Crystal & Space group & Method & Shear modulus [GPa] & Young's modulus of elasticity [GPa] \\
\hline
cubic lutetium dihydride & - & r2SCAN meta-GGA & 67 & 164 \\
Zr$_{15}$NbO$_{32}$ & #23 & r2SCAN meta-GGA & 67 & 179 \\
Nb$_{2}$W$_{5}$ & #166 & r2SCAN meta-GGA & 119 & 313 \\
FeCo$_{3}$Ni$_{3}$ & #160 & r2SCAN meta-GGA & 96 & 249 \\
Cu$_{2}$CdSiTe$_{3}$S & #8 & r²SCAN+rVV10 & 25 & 66 \\
Ba$_{2}$Ca$_{2}$(PO$_{4}$)$_{2}$(SeO$_{3}$) & #14 & r2SCAN meta-GGA & 14 & 38 \\
Pr$_{2}$CoSn$_{4}$ & #38 & r²SCAN+rVV10 & 41 & 103 \\
Zr$_{3}$NiO & #63 & r²SCAN+rVV10 & 77 & 201 \\